Calculated properties

InGa3S4 (P3m1) by DFT-LDA => hole effective mass (harmonic mean over directions) 0.307 m₀
tetragonal MgGeO2 (P4/nmm, No. 129) by DFT-LDA => mean atomic volume 13 Å^3/atom